With r²SCAN, we obtain for Ga8 Ni3 Pt2 (No. 65) a real part of the dielectric constant at a wavelength of 633 nm of -6.3 and an absorptive part ε$_2$ of the complex permittivity for 633 nm light of 11.
With r²SCAN+rVV10, we obtain for Ba3 I2 Sn1 (No. 12) a mean atoms-in-molecules (AIM) basin volume for Ba of 32.5 Å3, a mean atoms-in-molecules (AIM) basin volume for Sn of 63.3 Å3 and a mean atoms-in-molecules (AIM) basin volume for I of 56.8 Å3.
Calculations on Co3Al (Cmcm) with r²SCAN yield a G of 105 GPa, a modulus of elasticity in tension of 263 GPa, a Poisson's ratio (μ) of 0.25, a crystallographic density D$_x$ of 7.44 g/cm³, an incompressibility K of 178 GPa and a universal anisotropy of 1.1.
With r²SCAN+U, we obtain for Cr1 Ge1 O5 Y1 (No. 55) a germanium 4p occupation number per atom of 0.9, a VBM-referenced center of mass of the occupied Ge 4p partial DOS of -5.54 eV, an oxygen 2p occupation number per atom of 5.0 and a VBM-referenced center of mass of the occupied O 2p partial DOS of -3.54 eV.